CuSrGe3 (I4mm) by PBEsol => lowest Γ-point phonon frequency excluding acoustic modes (imaginary reported as negative) 95.32 cm-1